{"formula": "La2BiO5", "sg": "#1", "case": "neutral O vacancy (site 4 of 5), 32 atoms per supercell", "xc": "PBEsol", "calculated width of the largest electronic gap close to E_F [eV]": 1.034, "calculated E_LUMO − E_HOMO [eV]": 1.034}
{"formula": "Zn25Fe2Se27", "sg": "#119", "case": "intermediate pair", "xc": "HSE06", "calculated width of the largest electronic gap close to E_F [eV]": 2.384, "calculated E_LUMO − E_HOMO [eV]": 2.384, "cell spin magnetic moment [μ_B]": 8, "maximum local spin moment [μ_B]": 3.534}
{"formula": "α-osmium tetraphosphide", "expt.": "band gap = 0.4 eV (r, CdP4 type, powder, 300 to 500 K, thermal gap, twice the resistivity activation energy, resistivity vs temperature)", "xc": "HSE06", "calculated width of the largest electronic gap close to E_F [eV]": 1.320, "calculated E_LUMO − E_HOMO [eV]": 1.320}
{"formula": "AgHg2BS4", "sg": "Pmn21", "case": "Au substituting for Hg, 1 in 8", "xc": "LDA", "calculated width of the largest electronic gap close to E_F [eV]": 0.855, "calculated E_LUMO − E_HOMO [eV]": 0.000}
{"formula": "chalcopyrite CuGaSe2", "sg": "I-42d", "case": "W substituting for Cu, 1 in 10", "expt.": "undoped CuGaSe2 (chalcopyrite, I-42d): band gap = 1.7 eV (direct)", "xc": "PBEsol", "calculated width of the largest electronic gap close to E_F [eV]": 0.220, "calculated E_LUMO − E_HOMO [eV]": 0.000}
{"formula": "La2AgP2O", "sg": "C2/m", "case": "Cd substituting for Ag, 1 in 6", "xc": "HSE06", "calculated width of the largest electronic gap close to E_F [eV]": 0.522, "calculated E_LUMO − E_HOMO [eV]": 0.000}
{"formula": "LiAgPb2Cl6", "sg": "#146", "case": "Cl-site S (site 2 of 2), substitution level 1/18", "xc": "SCAN0", "calculated width of the largest electronic gap close to E_F [eV]": 2.597, "calculated E_LUMO − E_HOMO [eV]": 2.252, "cell spin magnetic moment [μ_B]": 1, "maximum local spin moment [μ_B]": 0.360}
{"formula": "InGaAlSb3", "sg": "P3m1", "case": "Hg substituting for In (site 1 of 2), 1 in 6", "xc": "HSE06", "calculated width of the largest electronic gap close to E_F [eV]": 0.275, "calculated E_LUMO − E_HOMO [eV]": 0.000}
{"formula": "cinnabar-type mercuric selenide", "sg": "#154", "case": "Hg-site Zr, substitution level 1/12", "expt.": "undoped HgSe (F-43m): band gap = 0.0 eV (zero-gap material)", "xc": "HSE06", "calculated width of the largest electronic gap close to E_F [eV]": 0.247, "calculated E_LUMO − E_HOMO [eV]": 0.021}
{"formula": "Cs2LiBiCl6", "sg": "#225", "case": "Bi-site Zr, substitution level 1/4", "xc": "HSE06", "calculated width of the largest electronic gap close to E_F [eV]": 3.248, "calculated E_LUMO − E_HOMO [eV]": 1.355, "cell spin magnetic moment [μ_B]": 1, "maximum local spin moment [μ_B]": 0.719}
{"formula": "MgAuF5", "sg": "P-1", "case": "Fe substituting for Mg, 1 in 4", "xc": "DD-r2SCANH", "calculated width of the largest electronic gap close to E_F [eV]": 5.045, "calculated E_LUMO − E_HOMO [eV]": 5.045, "cell spin magnetic moment [μ_B]": 4, "maximum local spin moment [μ_B]": 4.388}
{"formula": "Cd3In2O6", "sg": "#160", "xc": "DSH", "calculated width of the largest electronic gap close to E_F [eV]": 2.080, "calculated E_LUMO − E_HOMO [eV]": 2.080}
{"formula": "Sc3InAl2N6", "sg": "Cm", "xc": "HSEsol", "calculated width of the largest electronic gap close to E_F [eV]": 2.379, "calculated E_LUMO − E_HOMO [eV]": 2.379}
{"formula": "Na2HSI", "sg": "P21/m", "xc": "PBE0", "calculated width of the largest electronic gap close to E_F [eV]": 5.219, "calculated E_LUMO − E_HOMO [eV]": 5.219}
{"formula": "Mg2Cd4S5Se", "sg": "#8", "xc": "OFR2", "calculated width of the largest electronic gap close to E_F [eV]": 1.728, "calculated E_LUMO − E_HOMO [eV]": 1.728}
{"formula": "RbSbTe2", "sg": "#160", "case": "neutral F interstitial defect, 28 atoms per supercell", "xc": "HSE06", "calculated width of the largest electronic gap close to E_F [eV]": 1.046, "calculated E_LUMO − E_HOMO [eV]": 0.000}
{"formula": "HfSnS4", "sg": "#156", "xc": "rVV10", "calculated width of the largest electronic gap close to E_F [eV]": 0.907, "calculated E_LUMO − E_HOMO [eV]": 0.907}
{"formula": "B1 magnesia", "case": "Mg-site Ca, substitution level 1/27", "expt.": "undoped MgO (magnesia, Fm-3m): band gap = 7.8 eV", "xc": "PBEsol", "calculated width of the largest electronic gap close to E_F [eV]": 4.548, "calculated E_LUMO − E_HOMO [eV]": 4.548}
{"formula": "Sc2MnTiO6", "sg": "#146", "case": "Mn-site Cu, substitution level 1/4", "xc": "PBEsol", "calculated width of the largest electronic gap close to E_F [eV]": 1.005, "calculated E_LUMO − E_HOMO [eV]": 0.000}
{"formula": "Sn2STe", "sg": "#26", "case": "Te-site Sb, substitution level 1/8", "xc": "r2SCAN", "calculated width of the largest electronic gap close to E_F [eV]": 0.268, "calculated E_LUMO − E_HOMO [eV]": 0.000}
{"formula": "chalcopyrite AGS", "sg": "#122", "expt.": "band gap = 2.73 eV (chalcopyrite, 300 K)", "xc": "r2SCAN+rVV10", "calculated width of the largest electronic gap close to E_F [eV]": 1.503, "calculated E_LUMO − E_HOMO [eV]": 1.503}
{"formula": "Ga2AlSb3", "sg": "#8", "case": "neutral Ga vacancy, 36 atoms per supercell", "xc": "PBEsol", "calculated width of the largest electronic gap close to E_F [eV]": 0.285, "calculated E_LUMO − E_HOMO [eV]": 0.000}
{"formula": "Ca5VO6", "sg": "#12", "case": "neutral Ca vacancy (site 1 of 3), 36 atoms per supercell", "xc": "r2SCAN+D3(BJ)", "remark": "not the ground state", "calculated width of the largest electronic gap close to E_F [eV]": 1.863, "calculated E_LUMO − E_HOMO [eV]": 0.000}
{"formula": "In3GaAl4As8", "sg": "Pm", "case": "neutral As vacancy (site 8 of 8), 32-atom cell", "xc": "GAM", "remark": "doubtful", "calculated width of the largest electronic gap close to E_F [eV]": 0.513}